First-principles data

At the PBEsol on rescaled r²SCAN geometries (VASP) level, P on C's site at the single Shockley stacking fault (3,1) on (0001) in SiC (P63mc) (4H polytype, Zhdanov numbers counted towards the Si face, charge +1, relative to its cubic site in the bulk on the polar fault's lower-energy side) (remark: not checked against measurements; uncertain by about 0.005 eV from the potential step across the fault) shows a site energy at 0.9 Å from the fault center toward the cation face (cubic stacking) of 0.096 eV and a site energy E<sub>site</sub> in cubic (ABC) stacking at a distance of 1.6 Å from the central plane of the fault in the anion-face direction of 0.014 eV. At the r²SCAN (VASP) level, an interstitial copper atom at an extrinsic-type stacking fault lying in the (111) plane of Ge (Fd-3m) (charge +1, relative to its lowest site in the bulk) (remark: not checked against measurements) shows a segregation energy at a site with 6 germanium neighbours, 0.0 Å from the fault centre of -0.062 eV, a segregation energy at a site with 4 germanium neighbours, 0.4 Å from the fault centre of 0.006 eV, a segregation energy at a site with 6 germanium neighbours, 1.7 Å from the fault centre of -0.075 eV, a segregation energy at a site with 6 germanium neighbours, 3.3 Å from the fault centre of -0.039 eV, a segregation energy at a site with 6 germanium neighbours, 3.4 Å from the fault centre of 0.191 eV and a segregation energy at a site with 6 germanium neighbours, 4.9 Å from the fault centre of -0.065 eV.